Calculated properties

With r2SCAN, we obtain for Bi3TiSbO9 (space group P21, no. 4) a strongest IR peak position of 251 cm^-1, an intensity of the strongest infrared line of 1493 km/mol, a sum of IR intensities of 16860 km/mol and a maximum polar LO phonon wavenumber of 841 cm^-1.
With r2SCAN, we obtain for AgNbS3 (space group Cmcm, no. 63) an average on-site IFC (Ag) of 65 N/m, an average on-site IFC (Nb) of 273 N/m and an average on-site IFC (S) of 151 N/m.
With r2SCAN+rVV10, we obtain for C4H12N2S2Zn (space group C2/c, no. 15) (remark: without LO-TO splitting) a highest Γ-point phonon frequency of 3385 cm^-1.
Calculations on Ca3Ga3SbSi2O14 (space group P321) with r2SCAN yield a second-order elastic constant C11 of 162 GPa, a second-order elastic constant C12 of 85.0 GPa, a second-order elastic constant C13 of 83.1 GPa, a second-order elastic constant C33 of 234 GPa, a second-order elastic constant C44 of 33.9 GPa and a second-order elastic constant C14 of 1.0 GPa.